Computed values

## CdZn2S3 in No. 160, substitutional antimony impurity at the zinc site (SbZn) (site 1 of 2), 1/8 substitution
HSE06 results
remark: doubtful: it includes the strain energy of another functional's geometry
substitution energy: 3.84 eV

## Pb2Sn4Se5Te in No. 156, substitutional antimony impurity at the tin site (SbSn) (site 2 of 4), 1/12 substitution
GGA-PBEsol results
substitution energy: 0.94 eV

## La4SnAsS2 in No. 10, substitutional silicon impurity at the arsenic site (SiAs), 1/4 substitution
PET-MAD-S 1.6 (machine-learned potential) results
substitution energy: 2.36 eV

## InSiTe3 in P-31m, Mg substituting for In, 1 in 6
PBEsol+D3(BJ) results
remark: doubtful: it includes the strain energy of another functional's geometry
substitution energy: -0.68 eV

## TlSe-type InGaTe2 in I4/mcm, Sn substituting for Te, 1 in 16
MACE-MPA-0 (machine-learned potential) results
substitution energy: 1.29 eV

## Ti3Rh2Pt2 in No. 12, substitutional iron impurity at the platinum site (FePt), 1/8 substitution
r²SCAN+rVV10 results
substitution energy: 2.24 eV

## Al7N4P3 in No. 8, substitutional selenium impurity at the phosphorus site (SeP) (site 3 of 3), 1/6 substitution
MACE-MPA-0 (machine-learned potential) results
substitution energy: -0.15 eV

## Y2TeSe in R3m, P substituting for Se, 1 in 7
GGA-PBEsol results
substitution energy: -0.05 eV

## Ga2SeTe2 in No. 8, substitutional antimony impurity at the tellurium site (SbTe), 1/14 substitution
optB88-vdW results
remark: doubtful: it includes the strain energy of another functional's geometry
substitution energy: 0.99 eV

## rock-salt PbTe in Fm-3m, Mg substituting for Pb, 1 in 16
HSE06 results
substitution energy: -0.73 eV

## MgGa2SnAs4 in No. 121, substitutional aluminum impurity at the gallium site (AlGa), 1/8 substitution
GGA-PBEsol results
substitution energy: -0.27 eV

## BaPb2C2O6F2 in No. 166, substitutional indium impurity at the lead site (InPb), 1/8 substitution
HSE06+D3(BJ) results
remark: doubtful: it includes the strain energy of another functional's geometry
substitution energy: 1.07 eV

## pyrite-type SiN2, substitutional ruthenium impurity at the silicon site (RuSi), 1/16 substitution
MACE-MPA-0 (machine-learned potential) results
substitution energy: 4.17 eV

## Ag2GeS3 in No. 36, substitutional tin impurity at the germanium site (SnGe), 1/6 substitution
r²SCAN results
substitution energy: -0.06 eV

## Hf3Ge2 in No. 127, substitutional gold impurity at the germanium site (AuGe), 1/12 substitution
TM results
remark: doubtful: it includes the strain energy of another functional's geometry
substitution energy: 1.44 eV

## ZrTiSi in No. 157, substitutional germanium impurity at the silicon site (GeSi) (next to 6 Ti and 3 Zr), 1/9 substitution
LDA results
remark: doubtful: it includes the strain energy of another functional's geometry
substitution energy: 0.21 eV